First-principles data

The 193Ir Mössbauer spectrum of Sc₃IrGa₃Si₂ (space group P6̄2m) was studied in r²SCAN, where its ΔE_Q(Ir) equals 0.90 mm/s, its V_zz(Ir) equals 5.81 ×10²¹ V/m² and its η_Q(Ir) equals 0.00.
The 197Au Mössbauer spectrum of CaAu₄Al₂ (space group I4/mmm) was studied in r²SCAN, where its ΔE_Q(Au) equals 1.74 mm/s, its V_zz(Au) equals 16.2 ×10²¹ V/m² and its η_Q(Au) equals 0.32.
Within r²SCAN, the 193Ir Mössbauer spectrum of Mg3Ir3CuGa2 (space group P-62m) is found to have a ΔE_Q(Ir) of -3.46 mm/s, a V_zz(Ir) of -21.8 ×10²¹ V/m² and a η_Q(Ir) of 0.40.
The 193Ir Mössbauer spectrum of CaIrPtGe2 (space group I-4m2) was studied in r²SCAN, where its ΔE_Q(Ir) equals -1.36 mm/s, its V_zz(Ir) equals -8.80 ×10²¹ V/m² and its η_Q(Ir) equals 0.00.